A sheet of Zr3SeS5 was studied in MS2, where its ionization potential (IP) equals 6.5 eV.
Y3Sc3FeSb2 (space group No. 38) (+1% [010] uniaxial strain) was studied in vdW-DF-C09, where its DOS within ~0.2 eV of E_F equals 1.023 states/eV per atom, its E_strained − E_unstrained equals 0.631 meV per atom and its uniaxial stress (tension positive) equals 0.824 GPa.
SnGeS2 (space group R-3m) was studied in WC (remark: without LO-TO splitting), where its highest optical phonon frequency at Γ equals 232 cm^-1.
HfN (space group No. 194) ((0001) plane strained biaxially by +1%, remaining dimensions unchanged) was studied in PBEsol, where its N(E_F) equals 0.271 states/eV per atom, its E_strained − E_unstrained equals 4.556 meV per atom and its mean biaxial stress (tension positive) equals 6.849 GPa.
AgIn (space group Pm-3m) was studied in r²SCAN (remark: without LO-TO splitting), where its highest optical phonon frequency at Γ equals 98 cm^-1.
CdNbSb2 (space group No. 156) was studied in PBE, where its ρ equals 6.605 g/cc, its mean distance to the closest neighbouring atom equals 2.783 Å, its lattice parameter a equals 4.628 Å, its cell length c equals 6.082 Å and its avg. NN distance at the Nb site (4 neighbors) equals 2.832 Å.
h-BN ((0001) plane strained biaxially by -2.25%, remaining dimensions unchanged) was studied in LDA (remark: doubtful), where its directional harmonic mean hole mass ⟨1/m_h*⟩⁻¹ equals 0.869 m_e.
PtAgCu2 (space group No. 160) was studied in SevenNet-l3i5 (machine-learned potential) (remark: without LO-TO splitting), where its highest optical phonon frequency at Γ equals 239 cm^-1.